Calculated properties

Task: estimate the PBE result for the strontium titanium hafnium oxide SrTi2HfO6 [R32].
Answer: total magnetic moment per atom 0.16 Bohr magnetons per atom

Q: What does r2SCAN give for CoPtAl2 [P4/mmm]?
A: The total magnetic moment per atom is 0.23 Bohr magnetons per atom.

Task: estimate the r2SCAN result for Cs2LiVO4 [Cmc21].
Answer: total magnetic moment per atom 0.00 Bohr magnetons per atom

Q: What does PBEsol give for Ni2SeO [P4/mmm] (cell parameters taken from Ni2SO)?
A: The total magnetic moment per atom is 0.00 Bohr magnetons per atom.

Task: estimate the PBE result for VPtSi [F-43m] (on the lattice of VNiSi).
Answer: total magnetic moment per atom 0.26 Bohr magnetons per atom

Task: estimate the r2SCAN result for the molybdenum vanadium sulfide MoVS4 [P-6m2].
Answer: total magnetic moment per atom 0.15 Bohr magnetons per atom

Task: estimate the PBEsol result for Ni6GaAl [P4/mmm] (-2% biaxial strain in the (001) plane).
Answer: total magnetic moment per atom 0.16 Bohr magnetons per atom

Task: estimate the PBEsol result for intermetallic CoAg [P6_3/mmc].
Answer: total magnetic moment per atom 0.87 Bohr magnetons per atom

Task: estimate the r2SCAN result for TiCr2O6 [P42/mnm].
Answer: total magnetic moment per atom 0.44 Bohr magnetons per atom

Task: estimate the r2SCAN result for the cadmium vanadium lead oxide CdV3PbO9 [Cc].
Answer: total magnetic moment per atom 0.07 Bohr magnetons per atom

Task: estimate the LDA result for the vanadium tungsten platinum sulfide VW2PtS8 [P3m1] (under an applied pressure of 1 GPa).
Answer: total magnetic moment per atom 0.00 Bohr magnetons per atom

Task: estimate the RPBE result for intermetallic MnRu2NiAl4 [Cmmm].
Answer: total magnetic moment per atom 0.27 Bohr magnetons per atom

Q: What does WC give for intermetallic MnFe2Ni9 [P4/mmm] ((001) biaxial strain, ε = +1%)?
A: The total magnetic moment per atom is 1.20 Bohr magnetons per atom.

Task: estimate the r2SCAN result for CoP2O4 [P4_2/mbc].
Answer: total magnetic moment per atom 0.00 Bohr magnetons per atom

Task: estimate the PBEsol result for intermetallic Fe2Co3Ni3 [P4mm].
Answer: total magnetic moment per atom 1.47 Bohr magnetons per atom

Task: estimate the LDA result for Cd2MnTe3 [Cm] (+2% uniaxial strain along [010]).
Answer: total magnetic moment per atom 0.00 Bohr magnetons per atom

Q: What does TPSS give for the strontium titanium chromium oxide Sr2TiCrO6 [P4/mmm]?
A: The total magnetic moment per atom is 0.20 Bohr magnetons per atom.

Task: estimate the PBEsol result for the titanium bismuth iron oxide TiBiFe2O6 [R3] (uniaxial strain ε = -0.8% along [0001]).
Answer: total magnetic moment per atom 0.01 Bohr magnetons per atom

Q: What does PBE+U give for the sodium titanium chromium fluoride Na6Ti2CrF18 [P321]?
A: The total magnetic moment per atom is 0.07 Bohr magnetons per atom.

Task: estimate the PBE result for the hafnium titanium vanadium nitride HfTi2VN4 [P2/m].
Answer: total magnetic moment per atom 0.11 Bohr magnetons per atom

Q: What does PBE give for SrFe2SnO6 [P4/mmm]?
A: The total magnetic moment per atom is 0.69 Bohr magnetons per atom.

Q: What does PBE give for CoZnOS [P3m1] ((0001) biaxial strain, ε = +1.2%)?
A: The total magnetic moment per atom is 0.75 Bohr magnetons per atom.

Q: What does r2SCAN give for the copper rhodium oxide CuRh2O4 [Fd-3m]?
A: The total magnetic moment per atom is 0.11 Bohr magnetons per atom.

Q: What does PBE+rVV10L+U give for the lead bismuth vanadium oxide Pb2BiVO6 [P4/mmm] (remark: not the ground state)?
A: The total magnetic moment per atom is 0.10 Bohr magnetons per atom.